Task: estimate the r2SCAN result for HfNi9Zn2 (P4/mmm, tetragonal).
Answer: mean Hf Bader volume 11.7 Å3, mean Ni Bader volume 11.8 Å3 and mean Zn Bader volume 10.6 Å3

Task: estimate the r2SCAN+rVV10 result for KGe2Cl6 (C2/m, monoclinic).
Answer: mean K Bader volume 21.0 Å3, mean Ge Bader volume 16.8 Å3 and mean Cl Bader volume 32.6 Å3